Within PBEsol, AgInSn (P2/m) is found to have a lowest optical phonon at the zone centre (negative if imaginary) of 34.33 cm⁻¹.
The (010) surface plane of Mn2Co3Si (Cmmm) (film thickness 11.9 Å) was studied in PET-OMat-S (machine-learned potential), where its surface energy equals 2.05 J/m².